AlCrO2Cl2 [Pmm2] by r2SCAN+D3(BJ) -> lowest optical phonon frequency at Γ (imaginary shown as negative) 107.8 cm-1